DFT results

bond-breaking step H2O2* → OOH* + H* on oxygen-precovered rhodium (111), 11.9 O nm⁻², slab area 1.01 × 10⁻¹⁴ cm² per cell by rev-vdW-DF2 (remark: this method missed its lab check on clean surfaces' barriers) => activation energy (Ea) relative to the adsorbed reactant state 1.11 eV, transition-state energy referenced to the vapour-phase reactant 0.46 eV
GaSb (F-43m), in biaxial tension in (100), equal strains in the plane, free along its normal by r²SCAN => ΔV/V0 at 12% biaxial strain 10.6 %, ΔV/V0 at 14% biaxial strain 10.6 %, ΔV/V0 at 16% biaxial strain 9.4 %, ΔV/V0 at 18% biaxial strain 7.2 %, ΔV/V0 at 20% biaxial strain -0.3 %